Computed values

crystal & symmetry & case & method & remark & result \\
\hline
AlH(CH$_2$CHCH$_2$) adsorbate on the Al/Rh-terminated RhAl(110) facet & - & - & optB88-vdW//rev-vdW-DF2 & the same calculation in rev-vdW-DF2 missed its lab check & formation energy (against Al(s), CH4(g) and H2(g)) 1.13 eV \\
clean TiN (100) facet & - & 1,3-diisopropylimidazol-2-ylidene adsorbed, 1.16 nm² surface unit cell & transition-state theory on r²SCAN+rVV10 & not checked against measurements; crowded by its periodic images & Arrhenius activation energy of molecular desorption (250 °C) 1.68 eV; log10 of the prefactor of molecular desorption in s⁻¹ (250 °C) 17.8; log10 of the rate constant of molecular desorption in s⁻¹ (150 °C) -2.3; log10 of the rate constant of molecular desorption in s⁻¹ (250 °C) 1.6; log10 of the rate constant of molecular desorption in s⁻¹ (350 °C) 4.2; log10 of the rate constant of molecular desorption in s⁻¹ (450 °C) 6.0 \\
W & Im$\bar{3}$m & interstitial hydrogen (H$_\text{i}$) & PBEsol + defect scattering theory & - & residual resistivity in the dilute limit 0.628 μΩ cm per at.% \\
an O vacancy in amorphous Ga-Zn oxide (Ga:Zn = 5:1) & - & - & HISS & a learned potential made the glass; not checked against measurements & standard deviation over samples of the transition level (+2/0, between each charge's most stable site) 0.18 eV \\
Al$_2$O$_3$(0001) (α phase, clean surface) & - & surface Al atom (bonded to 3 O, and to F of the adsorbate; 0.4 Å above the adsorbate-free surface's top heavy atom; one of 2 alike) beside reacted NF3 (split into NO (with O from the slab, with no bond to the surface) and 3 × F (on Al)), surface concentration Γ = 0.73 nm⁻² & HSE06 ΔSCF on r²SCAN+rVV10 geometries & its lab check passed, but had no case like this; its calibration, in a metal, may not carry over; other products may be lower & core-level Al 2p3/2 binding energy (from the vacuum level of the adsorbate-free surface, calibrated to one measured line) 78.14 eV \\
AlF$_3$ in the amorphous phase & - & ligand transfer F* + HCl → Cl* + HF, which hands Cl to a top Al atom (originally bonded to 5 F), surface unit cell of 1.39 nm² & ωB97M-V//r²SCAN+rVV10 & r2SCAN+rVV10 missed its lab check on barriers; a higher saddle may lie on the way; one site of one small amorphous model; the barrier may be largely the molecule's release from another site & activation barrier (from the adsorbed state) 1.03 eV; transition-state energy (relative to the separated reactants) 0.27 eV; reverse barrier (from the adsorbed products) 0.16 eV; overall barrier (largest rise from any state to a later one, desorption included) 1.06 eV \\
wurtzite GaN alloyed with Sc at 8.33% of the cation sites & - & (0001) layer biaxially strained by -2%, one Ga$_{44}$Sc$_4$N$_{48}$ quasirandom cell, no configurational averaging & DFT-LDA & the same calculation in r2SCAN+rVV10 missed its lab check & optical permittivity perpendicular to c 5.67; optical permittivity along c 5.98 \\
Sb on the Si sublattice at the coincidence-site interface of B20 CoSi(001) and O-terminated α-quartz SiO$_2$(0001) & - & A = 1.54 nm² per solute, coincidence lattice of 8:7 surface meshes, azimuthal rotation 0°, SiO$_2$ strained by 2.9% and 1.8% & RPBE & the same calculation in r2SCAN missed its lab check; an idealized interface, with no sites tried inside the SiO2; the partner has distorted; the host has moments that may be an artifact; the interface was relaxed in a higher electronic state; the conductor would break within itself first; the fracture surfaces are metastable; the bare oxygen-rich face may have a lower form & Rice-Wang change in the work of separation per solute atom (negative if embrittling) (solute on the CoSi fracture surface) -1.69 eV \\
bare a-InGaZnO$_4$ & - & surface Zn atom (bonded to 3 O, and to O of the adsorbate; 1.6 Å below the adsorbate-free surface's top heavy atom) beside intact adsorbed Si(OEt)4, surface concentration Γ = 0.86 nm⁻² & PBEsol ΔSCF on r²SCAN+rVV10 geometries & its lab check passed, but had no case like this; one small patch, and a learned potential made the glass; at best metastable, as a reacted form is lower & core-level Zn 2p3/2 binding-energy shift (relative to the substrate's own line) 0.18 eV \\
beta-Ga2O3 & C2/m & N on O's site next to N on O's site, charge +1, spin 1/2, on the O site with 3 Ga at a mean 1.87 Å and the O site with 3 Ga at a mean 1.87 Å, about C2h symmetry, nucleus: Ga with 6 O at 1.91 to 2.12 Å, 4.35 Å from the atom with the most spin, mean of 4 alike & r²SCAN on HSE06 geometries & this charge is never the stable one & quadrupole coupling eQVzz/h of ⁶⁹Ga 14.1 MHz; net spin on the atom (in its Voronoi cell) 0.000 electrons \\
amorphous indium zinc oxide (In:Zn = 1:2 in atomic ratio) with interstitial oxygen & - & at a site where it rests at charge 0 as a peroxide ion, with O bonded to Zn at 2.00 Å, Zn at 2.07 Å, In at 2.24 Å, and O bonded to In at 2.19 Å, In at 2.51 Å, Fermi level at the conduction band minimum, against ½O2 & HSE06 hybrid DFT & a learned potential made the glass; not checked against measurements, and a related check on crystals missed; a single hole may be bound too weakly; one site in one model; a lower form of another sort isn't counted & formation energy (charge -1) 0.60 eV \\
gallium zinc oxide (amorphous, 1 Ga per 1 Zn) & - & O atom (bonded to 3 Ga; 3.67 Å from the defect) at an O vacancy holding two H (charge 0; as two H on metals; the missing O was bonded to 2 Ga and 1 Zn; nearest metals Ga at 1.8 Å, Zn at 1.9 Å, Ga at 2.2 Å, Zn at 3.2 Å and Ga at 3.2 Å) & HSE06 on r²SCAN geometries & such values missed their lab check; a learned potential made the glass & quadrupole coupling C_Q of ¹⁷O 6.34 MHz \\
Si(111) with every top Si atom bearing a single F & - & etch step (*Si)3Si• + CH2F2(g) → (*Si)3SiF + CH2F(g) (the dangling bond taking F from CH2F2), surface unit cell of 1.15 nm² & HSE06-D3(BJ)//r²SCAN+rVV10 with a CCSD(T) cluster correction & not checked against measurements & adsorption energy before reaction (negative if bound) -0.21 eV; reaction energy (from the separated reactants to the separated products) -0.50 eV; reaction energy (from the separated reactants to the adsorbed products, before desorption) -0.59 eV; desorption energy of the gaseous product 0.09 eV \\
CH$_3$C(N)NCO* → CH$_3$CN* + NCO* on Cu(111) & - & - & harmonic transition-state theory on r²SCAN+rVV10//rev-vdW-DF2 & the same calculation in rev-vdW-DF2 missed its lab check on barriers & log10 of the forward rate constant in s⁻¹ (200 °C) 8.1; log10 of the forward rate constant in s⁻¹ (300 °C) 9.0; log10 of the forward rate constant in s⁻¹ (400 °C) 9.7; log10 of the backward rate constant in s⁻¹ (300 °C, per site at unit coverages) 5.1 \\
the reaction H2O* → OH* + H* on Mo(110) precovered with 15.2 O per nm² & - & 1.12 nm² cell & harmonic transition-state theory on RPBE//rev-vdW-DF2 & the barrier may be too high, as the path starts above the reactants' lowest state; the surface itself rearranges; the layer rearranges into a higher form than its reference, and a lower one may exist & log10 of the reaction probability per collision from the gas (300 °C, if the layer doesn't block it) -34.3 \\
NH$_2$ on unpassivated, bare Pt(111) & - & 0.94 intact molecules per nm² & RPA@PBEsol//r²SCAN+rVV10 & - & adsorption energy (negative if bound) -2.47 eV \\
GaAs (F-43m) with Se on 3.7% of the As sites (8.1×10²⁰ cm⁻³) & - & periodic array of neutral dopants, at the undoped r2SCAN lattice & r2SCAN meta-GGA & the same calculation in HSE06 missed its lab check & change from spin-orbit coupling in the optical effective mass (undoped host with as many electrons in rigid bands) 0.0 % \\
the gas-phase reaction ZrCl3Br → ZrCl3 + Br & - & - & a collision-limit estimate on PBE0-D3(BJ) & not checked against measurements & log10 of an upper bound on the high-pressure rate constant in s⁻¹ (200 °C) -28.2; log10 of an upper bound on the high-pressure rate constant in s⁻¹ (300 °C) -20.4; log10 of an upper bound on the high-pressure rate constant in s⁻¹ (400 °C) -14.9 \\
TiO$_2$ in the rutile structure with In on 1 of the Ti sites and H on 1 of the interstitial sites in 8 formula units & - & lowest-energy arrangement identified, zero stress, space group P1, ideal rutile cell setting with a ≤ b & PBEsol on r²SCAN+rVV10 geometries & this method missed its lab check & optical permittivity along a 6.51; optical permittivity along b 6.51; optical permittivity along c 7.38 \\
gas-phase dissociative ionization e⁻ + cyclohexene → C6H9⁺ (SMILES [CH]1C=CCCC1) + H + 2 e⁻ & - & - & r²SCAN-D4//ωB97X-D3(BJ) & - & thermochemical threshold energy at 0 K 10.30 eV \\
α-quartz SiO2(0001) with 9.7 geminal silanols per nm² & - & etch step (*O)2SiF2 + MeOH(g) → (*O)SiF2(OCH3) + *OH (MeOH breaking the Si-O back bond), 1.44 nm² cell & HSE06-D3(BJ)//r²SCAN+rVV10 with a CCSD(T) cluster correction & r2SCAN+rVV10 missed its lab check on barriers; a higher saddle may lie on the way & activation barrier (from the adsorbed state) 1.50 eV; transition-state energy (relative to the separated reactants) 0.72 eV; reverse barrier 0.89 eV \\
hydroxylated ($\bar{1}$11) face of monoclinic-phase HfO$_2$ with singly coordinated OH at 2.3 nm⁻² and bridging OH at 2.3 nm⁻² & - & band of the symmetric Si-C stretch of CH3 bonded to Si (one mode per cell) at the reacting site after the step O-H* + SiMe3(NMe2) → O-SiMe3* + HNMe2, 1.3 nm² supercell & DFT (PBEsol) & such values missed their lab check in r2SCAN+rVV10; the product may have lower forms & harmonic wavenumber 606 cm-1 \\
4H-SiC & P6$_3$mc & arsenic–oxygen complex (As$_\text{Si}$–O$_\text{i}$), 4H polytype, charge +1, on the Si site with 4 C at 1.88 to 1.89 Å and the C site with 4 Si at 1.88 to 1.90 Å, atom: O with 1 C at 1.38 Å and 2 Si at 1.60 to 2.05 Å, part of the defect & PBEsol ΔSCF on r²SCAN geometries & such values missed their lab check & core-level O 1s binding-energy shift (relative to O on C's site at charge +2) -1.44 eV \\
bulk MnCl2 & R-3m & etch reaction MnCl2(s) + PMe3(g) → MnCl2(PMe3)(g) & r²SCAN+rVV10 & - & overall reaction energy per atom removed 1.13 eV \\
polar orthorhombic (Pca21) HfO2 with La on 6.25% of the cation sites, Y on 6.25% of the cation sites and compensating vacancies on 3.12% of the O sites & - & stress-free, one quasi-random Hf28La2Y2O62 cell & DFT-LDA & not checked against measurements & lattice constant a 5.186 Å; lattice constant b 5.044 Å; lattice constant c 5.082 Å \\
the reaction CH3* → CH2* + H* on Si-terminated NbSi2(10-12) & - & - & rev-vdW-DF2 & this method missed its lab check; the barrier may be too low, as DFT didn't follow the whole path & activation barrier from the adsorbed reactant 0.91 eV \\
[Ce(OH)(H$_2$O)$_7$]3+ in water & - & trigonal dodecahedral, S = 0 & ωB97M-V/SMD//B3LYP-D4 with no outer waters & - & intrinsic atomic orbital charge on Ce 1.51 e; mean intrinsic atomic orbital charge per water ligand 0.23 e; intrinsic atomic orbital charge on the hydroxide ligand -0.12 e; intrinsic atomic orbital charge on the most positive H 0.441 e \\
β-Si3N4(0001) with 6.0 NH2 and 6.0 NH per nm² & - & band of the bend of NH bonded to two Si (the 2nd highest in wavenumber of 3 such; one mode per cell) at the reacting site after the step N-H* + SiMe3Cl → N-SiMe2Cl* + CH4, 1.5 nm² cell & r²SCAN+rVV10 & not checked against measurements; the product may have lower forms & infrared intensity (per cell, field normal to the surface) 0.3 km/mol \\
MoOF$_4$ + N$_2$H$_4$ → MoO(NH$_2$NH)F$_3$ + HF protolysis transition state in the gas phase & - & singlet PES & ωB97X-D3(BJ) & - & H-F distance (forming bond) 1.16 Å; H-F Mayer bond order (forming bond) 0.49 \\
formation of [Pt(NH$_2$OH)(H$_2$O)$_3$]²⁺ from [Pt(H$_2$O)$_4$]²⁺ and NH$_2$OH in aqueous solution with release of H$_2$O & - & ligand, in any protonation state: hydroxylamine & DLPNO-CCSD(T)/CBS//B3LYP-D4 plus ωB97M-V/SMD solvation with no outer waters & the same calculation in ωB97M-V/SMD missed its lab check; the method's mean absolute error on like measurements is 9.5 log units & log10 of the binding constant at 25 °C 14.3 \\
reaction Ru(cymene)(chd)(g) + 2 CH3CH2OH(g) → Ru(s) + C6H6(g) + 2 CH3CHO(g) + 5 C2H4(g) & - & chd: 1,3-cyclohexadiene, cymene: p-cymene & r²SCAN+rVV10//rev-vdW-DF2 & this method missed its lab check, putting depositions too far uphill & electronic reaction energy 4.54 eV; reaction free energy with each gas at 1 bar (200 °C) -0.06 eV; reaction free energy with each gas at 1 bar (300 °C) -0.91 eV; reaction free energy with each gas at 1 bar (400 °C) -1.74 eV \\
ferroelectric t-KNbO$_3$(001) (P4mm) between (001)-oriented silver plates with no voltage across them & - & 17 cation planes thick, ending in KO, fcc Ag strained to fit the film, abrupt single-domain model & r²SCAN+rVV10 & not checked against measurements; sensitive to the k-mesh; carriers spilled into the film in r2SCAN+rVV10, so barriers and fields reflect a pinned band edge, not the interface & electric displacement field in the film's middle 19.5 μC/cm² \\